Crystal; Symmetry; Case; Method; Result
Ba2BiSbO6; R-3; on the lattice of Sr2BiSbO6; SevenNet-0 (machine-learned potential); minimum optical phonon frequency ω_min at the Γ point (imaginary modes negative) 59.30 cm⁻¹
Ge2S3Te; #31; on the lattice of Sn2S3Te; r2SCAN+rVV10; minimum optical phonon frequency ω_min at the Γ point (imaginary modes negative) 11.66 cm⁻¹
SnGe2S6; #15; on the lattice of SnGe2Se6; r²SCAN; "minimum optical phonon frequency ω_min at the Γ point (imaginary modes negative) 19.51 cm⁻¹; direction-averaged optical dielectric constant 4.954; orientationally averaged refractive index in the long-wavelength limit 2.226"
VAuBeO4; #82; on the lattice of BeAgVO4; r²SCAN; "minimum optical phonon frequency ω_min at the Γ point (imaginary modes negative) -66.02 cm⁻¹; direction-averaged optical dielectric constant 5.292; orientationally averaged refractive index in the long-wavelength limit 2.300"
AuCa2As; #225; -; optB88-vdW; minimum optical phonon frequency ω_min at the Γ point (imaginary modes negative) 72.15 cm⁻¹
ZnPtBa; #194; -; HSE12; minimum optical phonon frequency ω_min at the Γ point (imaginary modes negative) 48.01 cm⁻¹
MgPb6Se7; #139; -; GGA-PBEsol; minimum optical phonon frequency ω_min at the Γ point (imaginary modes negative) -82.94 cm⁻¹
Zn2Mg3Se5; #119; +3% uniaxial strain along [110], other dimensions held; GGA-PBEsol; "minimum optical phonon frequency ω_min at the Γ point (imaginary modes negative) 47.45 cm⁻¹; direction-averaged optical dielectric constant 5.714; orientationally averaged refractive index in the long-wavelength limit 2.390"
AuAg2Na3F6; #12; +1.6% biaxial strain in the (001) plane; GGA-PBEsol; "minimum optical phonon frequency ω_min at the Γ point (imaginary modes negative) 17.63 cm⁻¹; direction-averaged optical dielectric constant 3.409; orientationally averaged refractive index in the long-wavelength limit 1.846"
SnPb3STe3; #160; +2% uniaxial strain along [0001]; LDA; minimum optical phonon frequency ω_min at the Γ point (imaginary modes negative) 36.13 cm⁻¹
ZnCd3S3Te; #156; -3% biaxial strain in the (0001) plane; BEEF-vdW; minimum optical phonon frequency ω_min at the Γ point (imaginary modes negative) 22.61 cm⁻¹
MgZr3C; Pm-3m; -; PET-MAD-S 1.6 (machine-learned potential); minimum optical phonon frequency ω_min at the Γ point (imaginary modes negative) 183.3 cm⁻¹
CrMo3; #71; -1% biaxial strain in the (001) plane; SevenNet-0 (machine-learned potential); minimum optical phonon frequency ω_min at the Γ point (imaginary modes negative) 105.5 cm⁻¹
CaKCsBrI3; #44; on the lattice of CsRbCaBrI3; GGA-PBEsol; minimum optical phonon frequency ω_min at the Γ point (imaginary modes negative) -41.38 cm⁻¹
AgPCO; P21/m; -; HSE06+D3; minimum optical phonon frequency ω_min at the Γ point (imaginary modes negative) 24.81 cm⁻¹
TiV2SiC4; #156; on the lattice of Ta2TiSiC4; GGA-PBEsol; minimum optical phonon frequency ω_min at the Γ point (imaginary modes negative) 100.7 cm⁻¹